Computed values

At the SevenNet-l3i5 (machine-learned potential) level, orthorhombic ordered AlP0.5As0.25Sb0.25 [Pmm2] shows a softest optical mode frequency at q = 0 (negative if unstable) of 75.75 cm-1.
According to CHGNet 0.3.0 (machine-learned potential), zinc-blende ZnS [F-43m] ((001) biaxial strain, ε = -0.5%) has a softest optical mode frequency at q = 0 (negative if unstable) of 234.3 cm-1.
At the DFT-PBE level, rhombohedral rubidium lutetium oxide RbLuO2 [R-3m] shows a softest optical mode frequency at q = 0 (negative if unstable) of 65.18 cm-1.
At the DFT-PBE level, dhcp palladium shows a softest optical mode frequency at q = 0 (negative if unstable) of 50.93 cm-1.
At the PET-MAD-S 1.6 (machine-learned potential) level, orthorhombic indium gallium aluminum antimonide InGaAlSb3 [Imm2] shows a softest optical mode frequency at q = 0 (negative if unstable) of 46.99 cm-1.
According to MACE-MPA-0 (machine-learned potential), tetragonal ordered GaP0.2As0.8 [I-4] has a softest optical mode frequency at q = 0 (negative if unstable) of 88.11 cm-1.
At the DFT (r2SCAN) level, TiTaAl6 [P4/mmm] shows a softest optical mode frequency at q = 0 (negative if unstable) of 145.4 cm-1.
At the SevenNet-l3i5 (machine-learned potential) level, tetragonal Nd2Ti2O5Se [P4/mmm] shows a softest optical mode frequency at q = 0 (negative if unstable) of -107.4 cm-1.
At the MACE-MPA-0 (machine-learned potential) level, monoclinic NbWTiVO8 [Cm] shows a softest optical mode frequency at q = 0 (negative if unstable) of 84.01 cm-1.
According to CHGNet 0.3.0 (machine-learned potential), NiSi2 [Fm-3m] has a softest optical mode frequency at q = 0 (negative if unstable) of -172.1 cm-1.
According to DFT (LDA), trigonal lanthanum yttrium oxide (LaYO3) [P-3m1] (+3.6% equibiaxial strain in (0001), other strain components zero) has a softest optical mode frequency at q = 0 (negative if unstable) of 65.39 cm-1, a ⟨ε∞⟩ of 4.725, a long-wavelength refractive index n∞ averaged over polarisation directions of 2.174 and an optical birefringence (extraordinary minus ordinary) of 0.002.
According to SevenNet-0 (machine-learned potential), monoclinic HfNb2GeO8 [Cm] has a softest optical mode frequency at q = 0 (negative if unstable) of -86.87 cm-1.
According to DFT (r2SCAN), stannite CuZn2GaS4 (under uniaxial strain of +2% in the [001] direction) has a softest optical mode frequency at q = 0 (negative if unstable) of 88.09 cm-1, a ⟨ε∞⟩ of 6.315 and a long-wavelength refractive index n∞ averaged over polarisation directions of 2.513.
According to EAM (force field), orthorhombic Ta-W compound TaW [Cmmm] ((001) biaxial strain, ε = -1.2%) has a softest optical mode frequency at q = 0 (negative if unstable) of 100.1 cm-1.
According to PET-MAD-S 1.6 (machine-learned potential), rhombohedral ordered Cd0.5Zn0.5O [R3m] (+3% equibiaxial strain in (10-10), other strain components zero) has a softest optical mode frequency at q = 0 (negative if unstable) of 70.93 cm-1.
At the PET-OMat-S (machine-learned potential) level, rhombohedral Cr-Fe compound CrFe3 [R-3m] (remark: not the ground state) shows a softest optical mode frequency at q = 0 (negative if unstable) of 100.4 cm-1.
At the DFT-PBEsol level, tetragonal cesium rhenium phosphide CsRe2P2 [I4/mmm] (same cell size and shape as CsMn2P2) shows a softest optical mode frequency at q = 0 (negative if unstable) of 79.23 cm-1.
According to PET-OMat-S (machine-learned potential), rhombohedral palladium nickel germanide PdNiGe4 [R-3m] has a softest optical mode frequency at q = 0 (negative if unstable) of 53.10 cm-1.
At the SevenNet-l3i5 (machine-learned potential) level, tetragonal mercury titanium manganese oxide Hg2TiMnO6 [P4/mmm] shows a softest optical mode frequency at q = 0 (negative if unstable) of -189.6 cm-1.
According to SevenNet-0 (machine-learned potential), tetragonal niobium zirconium titanium oxide NbZr2TiO8 [I-4] has a softest optical mode frequency at q = 0 (negative if unstable) of 18.94 cm-1.
According to PET-MAD-S 1.6 (machine-learned potential), Ga4Al3N7 [R3m] has a softest optical mode frequency at q = 0 (negative if unstable) of 75.57 cm-1.
At the DFT-PBE level, Al3P2As [P3m1] shows a softest optical mode frequency at q = 0 (negative if unstable) of 78.65 cm-1, a ⟨ε∞⟩ of 8.567, a long-wavelength refractive index n∞ averaged over polarisation directions of 2.927 and an optical birefringence (extraordinary minus ordinary) of -0.002.
At the DFT-PBEsol level, rhombohedral ordered AlP0.5As0.5 [R3m] shows a softest optical mode frequency at q = 0 (negative if unstable) of 85.32 cm-1.
According to PBE+rVV10L, 4H-Ge [P63/mmc] has a softest optical mode frequency at q = 0 (negative if unstable) of 45.42 cm-1.
According to PET-OMat-S (machine-learned potential), tetragonal ordered CuAl0.5In0.5Te2 [I-4] has a softest optical mode frequency at q = 0 (negative if unstable) of 48.31 cm-1.
According to PBE+D3, MgZnSe2 [Cmmm] (remark: doubtful) has a softest optical mode frequency at q = 0 (negative if unstable) of 36.10 cm-1.
At the GFN1-xTB (tight binding) level, a 2D sheet of tungsten disulphide (WS2) (uniaxial ΔL/L0 = +0.8% along the in-plane direction orthogonal to a shortest lattice vector) shows a softest optical mode frequency at q = 0 (negative if unstable) of 306.0 cm-1.
At the MACE-MPA-0 (machine-learned potential) level, orthorhombic Ca-Pt-Cd-Sn compound CaPtCdSn [Amm2] shows a softest optical mode frequency at q = 0 (negative if unstable) of 56.31 cm-1.
At the SevenNet-0 (machine-learned potential) level, H2TaNbO6 [R3] shows a softest optical mode frequency at q = 0 (negative if unstable) of -1659 cm-1.
According to DFT-PBE, trigonal rubidium platinum carbide Rb2PtC2 [P-3m1] has a softest optical mode frequency at q = 0 (negative if unstable) of 35.66 cm-1.
At the PET-OMat-S (machine-learned potential) level, trigonal ordered W0.375Mo0.625N [P3m1] shows a softest optical mode frequency at q = 0 (negative if unstable) of 55.06 cm-1.
At the DFT (LDA) level, MgCdPI [P3m1] (+1% biaxial strain in the (0001) plane) shows a softest optical mode frequency at q = 0 (negative if unstable) of 31.45 cm-1.